{"compound": "amorphous SiO2 with 4.1 OH per nm², carrying the product of O-H* + Ru(PhEt)(Et-chd) → O-Ru(PhEt)(Et-chd·H)*", "system": "H2 adsorbed, 1.45 nm² cell", "method": "r2SCAN+rVV10", "remark": "one patch of a glass that a learned potential made; the precursor's own reaction is doubtful; the slab has a lower form", "shortest hydrogen–oxygen distance, from the molecule to the surface [Å]": 2.64, "net Bader charge on the adsorbed molecule [e]": 0.00}